Simulation summary

crystal; space group; case; theory; remark; result
TaNbW2Mo2; Amm2, no. 38; -1% strain applied along the [010] axis; DFT (PBEsol); -; "density of states N(E) averaged over approximately E_F ± 0.2 eV 0.475 states/eV per atom; E(ε) − E(0) 1.577 meV/atom; stress along the uniaxial loading direction (positive for tension) -2.950 GPa"
PdNi3Ge2Si2; Pm; +1.5% biaxial strain in the (010) plane; DFT-LDA; -; density of states N(E) averaged over approximately E_F ± 0.2 eV 0.320 states/eV per atom
LiReSbBi; I4/mmm, no. 139; -; DFT (PBEsol); -; "density of states N(E) averaged over approximately E_F ± 0.2 eV 0.731 states/eV per atom; spin polarization near the Fermi level 3.74 %"
AgSb3; Pm-3m, no. 221; -; DFT (PBEsol); doubtful; "density of states N(E) averaged over approximately E_F ± 0.2 eV 0.600 states/eV per atom; ⟨v_F⟩ 6.423 10⁵ m/s"